Simulation summary

GeMe3(NHMe), 150 °C
functional: B3LYP-D3(BJ)
ΔE of reaction on oxide: -0.66 eV

BMe(SC(C)(C)C)2, 150 °C
functional: PBE-D3
ΔE of reaction on oxide: -0.58 eV
log10 selectivity towards oxide: -0.71
log10 of the exposure required to coat the hole, in Pa·s: 7.26
log10 fractional coverage, slower-reacting surface: -0.35